Computed values

Task: estimate the DFT-r2SCAN result for the interstitially O-doped Σ9 (114)[1-10] symmetric tilt GB of bcc Mo (one oxygen atom for every 0.21 nm² of grain boundary, elongated normal to it at 0 K with transverse dimensions constrained, 36-site bicrystal of least width 4.5 Å, boundaries separated by 14 Å, strain based on the clean bicrystal's length, positive values tensile) (remark: not fully relaxed).
Answer: σn at ε = 15% 15.1 GPa

Task: estimate the r2SCAN on r2SCAN+rVV10 geometries result for reacted SiH4 (split into SiH3 (on Si) and H (on Si)) on bare Si(100) in the p(2×2) buckled-dimer reconstruction (areal coverage of 0.85 per square nanometer) (remark: other products may be lower).
Answer: ΔVL on adsorption with respect to the adsorbate-free substrate -0.17 eV

Task: estimate the DFT-HSE06 result for Al on Si's site next to N on O's site in α-quartz SiO2 (space group P3221) (charge 0, spin 1, about C1 symmetry, nucleus: O with 1 Si at 1.59 Å and 1 Al at 1.70 Å, 2.71 Å from the atom with the most spin).
Answer: p-orbital spin population in the atom's PAW sphere 0.044 electrons

Q: What does TASK on r2SCAN geometries give for InAs (space group F-43m) doped with 2.8×10²⁰ cm⁻³ C occupying 1.56% of the In sublattice (neutral dopants in a periodic supercell, lattice constants fixed at the undoped r2SCAN+rVV10 values, without SOC) (remark: not checked against measurements; its carriers are neither clearly free nor bound)?
A: The ratio of doped to pristine conduction band velocity where EF would lie with one electron per dopant, corrected for the array's zone folding is 0.89, the unfolded CB spectral weight at EF assuming 1 e⁻ per dopant is 77 %, the C character of the CB (at EF for 1 e⁻ per dopant) is 2.1 % and the contribution of the replaced host atom to the conduction band before doping, at the Fermi level for one electron per dopant is 0.9 %.

Q: What does r2SCAN+rVV10 + harmonic transition-state theory on rescaled r2SCAN geometries and vibrations give for O_i diffusion in copper dialuminide (space group I4/mcm) (along the [001] axis of most rapid transport, exposed to H2O and H2 at 1 bar each, treated as a dilute solid solution with no compound precipitation) (remark: not checked against measurements; beyond the dilute limit, so only a formal value)?
A: The log₁₀[Φ/(atoms m⁻¹ s⁻¹)] at 100 °C is 26.0, the log₁₀[Φ/(atoms m⁻¹ s⁻¹)] at 400 °C is 23.5 and the log₁₀[Φ/(atoms m⁻¹ s⁻¹)] at 800 °C is 22.5.

Q: What does DFT-PBEsol give for substitutional Ti on the Rh site at the Σ3 (112)[1-10] symmetric tilt grain boundary of CsCl-type RhAl (1 solute atom per 0.87 nm²) (remark: not checked against measurements)?
A: The lowest segregation energy, referenced to a substitutional site in bulk RhAl (negative values favour segregation) is -0.71 eV.

Task: estimate the HSE06 on r2SCAN geometries result for an In atom (bonded to 5 O; 3.93 Å from the defect) at interstitial H (charge +1; as a hydroxyl; nearest metals Ga at 2.5 Å, Zn at 2.5 Å, Zn at 2.7 Å, Ga at 2.8 Å and Ga at 3.0 Å) in amorphous InGaZnO4 (a-InGaZnO4) (remark: such values missed their lab check, which had only other elements; a learned potential made the glass; includes a lasting rearrangement of the glass).
Answer: C_Q (e²qQ/h) of ¹¹⁵In -205 MHz

Q: What does CCSD(T)//ωB97X-D3(BJ) give for the gas-phase DI process e⁻ + GaCl(NH3) → 2e⁻ + GaCl⁺ + NH3 (remark: not checked against measurements)?
A: The minimum energy thermochemically required for the reaction at 0 K is 10.30 eV.

Q: What does HSE06-D3(BJ)//r2SCAN+rVV10 give for the etch step (*Si)GeCl3 → *SiCl + GeCl2(g) (GeCl2 leaving; once the site has reacted with 2 HCl) on dimerized Si0.5Ge0.5(100)-(2×1) with all dimer atoms singly capped by chlorine (cleaving the 2.16 and 2.45 Å bonds of the Ge initially bound to Cl (2.15, 2.16, 2.16 Å) and Si (2.45 Å), 1.22 nm² slab cell) (remark: r2SCAN+rVV10 missed its lab check on barriers; includes the strain of a crowded layer; may include the relief of strain in an etched pit; one random arrangement of the alloy)?
A: The transition-state energy relative to the adsorbed products is 1.08 eV.

Q: What does transition-state theory on optB88-vdW//r2SCAN+rVV10 give for the reaction MoF6 → MoF5* + F* (with one of the surface's O pulled off it and onto the Mo in the product's settled form) on amorphous Ta2O5 with 4.7 OH per nm² (1.27 nm² cell, gas at 10 Pa) (remark: r2SCAN+rVV10 missed its lab check on sticking probabilities; includes a surface proton's move; one patch of a glass that a learned potential made; the product can fall back, so it assumes a further step that takes 1 s; the slab has a lower form; with estimated vibrations)?
A: The log10 of the net rate per site in s⁻¹ at 150 °C, ignoring competing reactions is 3.4, the log10 of the net rate per site in s⁻¹ at 250 °C, ignoring competing reactions is 2.3, the log10 of the net rate per site in s⁻¹ at 350 °C, ignoring competing reactions is -0.2 and the log10 of the net rate per site in s⁻¹ at 450 °C, ignoring competing reactions is -2.1.

Q: What does RPBE + harmonic transition-state theory on rescaled rev-vdW-DF2 geometries and vibrations give for Si diffusion into the Al/Sc-terminated Al3Sc(111) surface (θ_Si = 1.1 atoms/nm², lowest surface minimum → lowest subsurface minimum ≤ 2.15 Å deep) (remark: not checked against measurements; the saddle leads to a state with a displaced host atom)?
A: The log10 of the rate coefficient in 1/s at 200 °C is 2.5, the log10 of the rate coefficient in 1/s at 300 °C is 4.3 and the log10 of the rate coefficient in 1/s at 400 °C is 5.6.

Q: What does r2SCAN+rVV10 + transition-state theory with a kT/h prefactor give for a threefold-coordinated Ge atom with one dangling bond and three Ge neighbours, near the interface between GeO2 and Ge(001) (0.9 Å into the Ge from interface 1, total charge 0, reaction: Ge-H + H2O → Ge-OH + H2) (remark: one path at one site in one model; the products have a lower arrangement; not checked against measurements)?
A: The base-10 logarithm of the reverse rate constant (s⁻¹) including zero-point energy at 125 °C is 4.4 and the base-10 logarithm of the reverse rate constant (s⁻¹) including zero-point energy at 400 °C is 8.1.